With DFT-PBEsol, we obtain for Ca2ZnO3 (P-3m1) a calculated minimum vertical band gap of 3.247 eV.
With PBE0-1/3, we obtain for Pd2BaS4 (P21/m) (+1.6% (001) biaxial strain, out-of-plane dimension fixed) a calculated minimum vertical band gap of 3.423 eV.